Computed values

Crystal & System & Functional & Wiberg bond index of the Zr–O bond to the leaving group & q_IAO(central Zr) [e] & IAO charge on the leaving O [e] & Zr-O Wiberg bond order (forming bond) \\
\hline
the first transition state in the aqueous cleavage of the Zr-O bond of Zr(OH)3-OZr(OH)3 (a cluster model of ZrO2) by H3PO4 & 6 further explicit waters, etchant at 1 mol/L, a path on which the metal first binds the new group; at this point: Zr-O forms & ωB97M-V/SMD//B3LYP-D4 & 0.56 & 1.76 & -0.79 & 0.12 \\